{"formula": "clean Ru(0001)", "case": "reaction Ru(tmm)(CO)3 → Ru(tmm)(CO)2* + CO* (Ru(tmm)(CO)3 = tricarbonyl(trimethylenemethane)ruthenium) at a full inhibitor layer of phenol (bound by phenol → C6H5O* + ½ H2; 2.5 per nm²), 1.57 nm² cell, gas at 10 Pa", "xc": "transition-state theory on r²SCAN+rVV10", "remark": "not checked against measurements; from a constrained structure, not a true saddle; the inhibitors move aside, over an unknown barrier; the product can fall back, so it assumes a further step that takes 1 s; the top may be a constrained point on the way into the layer; with estimated vibrations", "log10 of the net rate per site in s⁻¹, ignoring competing reactions (150 °C)": -13.0, "log10 of the net rate per site in s⁻¹, ignoring competing reactions (250 °C)": -10.9, "log10 of the net rate per site in s⁻¹, ignoring competing reactions (350 °C)": -10.7}
{"formula": "clean TiN(100)", "case": "reaction MoCl5 → MoCl4* + Cl* at a full inhibitor layer of diethyl disulfide (bound by Et2S2 → 2 C2H5S*; 2.8 per nm²), 1.78 nm² cell", "xc": "r²SCAN+rVV10", "Bader charge of the reacting Ti atom at the transition state [e]": 1.98, "Bader charge of the reacting Mo atom at the transition state [e]": 1.70, "Bader charge of the reacting Cl atom at the transition state [e]": -0.62}
{"formula": "HfO2(-111) (monoclinic, hydroxylated, terminal OH 2.3/nm², bridging OH 2.3/nm²)", "case": "bis(cyclopentadienyl)ruthenium adsorbed, 1.31 nm² cell", "xc": "transition-state theory on HSE06-D3(BJ)//r²SCAN+rVV10", "remark": "not checked against measurements; the reference surface relaxed to a lower form", "Arrhenius activation energy of molecular desorption (250 °C) [eV]": 0.85, "log10 of the rate constant of molecular desorption in s⁻¹ (150 °C)": 6.2, "log10 of the rate constant of molecular desorption in s⁻¹ (250 °C)": 8.1, "log10 of the rate constant of molecular desorption in s⁻¹ (350 °C)": 9.4, "log10 of the rate constant of molecular desorption in s⁻¹ (450 °C)": 10.4}
{"formula": "a-SiO2 (4.1 OH/nm²)", "case": "reaction O-H* + Mo(MeCp)(CO)2(NO) → O-Mo(CO)2(NO)* + MeCpH (Mo(MeCp)(CO)2(NO) = dicarbonyl(methylcyclopentadienyl)(nitrosyl)molybdenum) at a full inhibitor layer of (dimethylamino)trimethylsilane (bound by SiMe3(NMe2) + H* → SiC3H9* + C2H7N; 2.8 per nm²), less one molecule per cell,, 1.45 nm² cell, gas at 10 Pa", "xc": "transition-state theory on HSE06-D3(BJ)//r²SCAN+rVV10", "remark": "not checked against measurements; from a constrained structure, not a true saddle; includes a rearrangement of the surface; one patch of a glass that a learned potential made; the slab has a lower form; with estimated vibrations", "log10 of the net rate per site in s⁻¹, ignoring competing reactions (150 °C)": -8.5, "log10 of the net rate per site in s⁻¹, ignoring competing reactions (250 °C)": -7.1, "log10 of the net rate per site in s⁻¹, ignoring competing reactions (350 °C)": -6.1}
{"formula": "clean c-TaN(100), distorted", "case": "tetrakis(dimethylamido)hafnium adsorbed on a full inhibitor layer of aniline (bound by aniline → C6H6N* + ½ H2; 3.9 per nm²), 1.54 nm² cell", "xc": "rev-vdW-DF2//r²SCAN+rVV10", "remark": "not checked against measurements; its electronic state is in doubt; the ideal slab's distortion is peculiar to this cell", "molecular adsorption energy (negative if bound) [eV]": -0.65}
{"formula": "Si(100)-(2×1):NH2,H (one pair per dimer, NH2 confined to one side of the dimer row)", "case": "tetrakis(dimethylamido)hafnium adsorbed on a full inhibitor layer of butanethiol (bound by BuSH + NH2* → C4H9S* + NH3; 3.4 per nm²), 1.18 nm² cell", "xc": "HSE06-D3(BJ)//r²SCAN+rVV10", "remark": "not checked against measurements", "molecular adsorption energy (negative if bound) [eV]": -0.69}
{"formula": "amorphous MoO3 surface bearing 4.1 OH groups per square nanometer, a model of the native oxide on Mo metal", "case": "reaction C4H12NOSi* + H2O → C4H13NOSi + OH* at a full inhibitor layer of bis(dimethylamino)dimethylsilane (bound by SiMe2(NMe2)2 + H* → SiC4H12N* + C2H7N; 2.0 per nm²), 1.46 nm² cell", "xc": "rev-vdW-DF2//r²SCAN+rVV10", "remark": "r2SCAN+rVV10 missed its lab check on layers' densities and losses; from a constrained structure, not a true saddle; one patch of a glass that a learned potential made", "activation barrier (from the adsorbed state) [eV]": 1.35, "transition-state energy (relative to the separated reactants) [eV]": 0.61}
{"formula": "clean W(110)", "case": "reaction Hf(NMe2)4 → C8H23HfN4* + H* (by C-H scission; Hf(NMe2)4 = tetrakis(dimethylamido)hafnium) at a full inhibitor layer of aniline (bound by aniline → C6H6N* + ½ H2; 2.7 per nm²), less one molecule per cell,, 1.48 nm² cell, gas at 10 Pa", "xc": "transition-state theory on rev-vdW-DF2//r²SCAN+rVV10", "remark": "not checked against measurements; with estimated vibrations", "log10 of the rate constant of the reaction from the adsorbed state in s⁻¹ (250 °C)": 3.5}
{"formula": "amorphous Si3N4 with 4.3 NH2 and 4.3 NH per 100 Å² of surface", "case": "reaction N-H* + Ru(tmm)(CO)3 → N-Ru(CO)3(tmm·H)* (Ru(tmm)(CO)3 = tricarbonyl(trimethylenemethane)ruthenium) at a full inhibitor layer of pinacolborane (bound by HBpin + H* → BC6H12O2* + H2; 1.7 per nm²), less one molecule per cell,, 1.16 nm² cell", "xc": "HSE06-D3(BJ)//r²SCAN+rVV10", "remark": "not checked against measurements; its edge-sharing tetrahedra may be unusually reactive; one patch of a glass that a learned potential made; the slab has a lower form", "transition-state energy (relative to the separated reactants) [eV]": 0.38, "activation barrier (from the adsorbed state) [eV]": 1.26, "shift of the transition-state energy by the inhibitor (inhibited less uninhibited surface, each at its best site) [eV]": 0.03, "reaction energy (from the separated reactants to the adsorbed products) [eV]": -0.14}
{"formula": "clean Cu(111)", "case": "tricarbonyl(trimethylenemethane)ruthenium adsorbed on a full inhibitor layer of butyltrihydroxysilane (bound by Si(nBu)(OH)3 → SiC4H11O3* + ½ H2; 5.4 per nm²), 1.48 nm² cell, gas at 10 Pa", "xc": "transition-state theory on optB88-vdW//r²SCAN+rVV10", "remark": "not checked against measurements; the reference layer relaxed to a lower form; with estimated vibrations", "log10 of the equilibrium fractional coverage by the intact molecule, ignoring reactions (250 °C)": -10.4}
{"formula": "pristine Si–Co–Si trilayer-terminated CoSi2(111)", "case": "tetrakis(dimethylamido)hafnium adsorbed on a full inhibitor layer of aniline (bound by aniline → C6H6N* + H*; 3.6 per nm²), less one molecule per cell,, 1.10 nm² cell", "xc": "transition-state theory on r²SCAN+rVV10", "remark": "not checked against measurements; with estimated vibrations", "Arrhenius activation energy of molecular desorption (250 °C) [eV]": 0.85, "log10 of the prefactor of molecular desorption in s⁻¹ (250 °C)": 19.1, "log10 of the rate constant of molecular desorption in s⁻¹ (150 °C)": 9.0, "log10 of the rate constant of molecular desorption in s⁻¹ (250 °C)": 10.9, "log10 of the rate constant of molecular desorption in s⁻¹ (350 °C)": 12.2}
{"formula": "clean Pt(111)", "case": "MoO2Cl2 adsorbed on a full inhibitor layer of acetic acid (bound by AcOH → C2H3O2* + ½ H2; 7.2 per nm²), less one molecule per cell,, 1.67 nm² cell, gas at 10 Pa", "xc": "transition-state theory on optB88-vdW//r²SCAN+rVV10", "remark": "not checked against measurements; with estimated vibrations", "log10 of the equilibrium fractional coverage by the intact molecule, ignoring reactions (400 °C)": -7.3}